Simulation summary

With rev-vdW-DF2, we obtain for Ir(CH2CHCH2)* dissociation to Ir(CH2CHCH)* + H* on Si-terminated IrSi(011) (cell axes ordered b < a < c) (remark: the barrier may be too low, as DFT didn't follow the whole path) a C-H distance in the transition state (breaking bond) of 1.45 Å, a magnitude of the transition state's imaginary frequency (rigid slab) of 793 cm-1, a net Bader charge on the adsorbate in the transition state of -0.77 e and a zero-point correction to the forward barrier of -0.16 eV.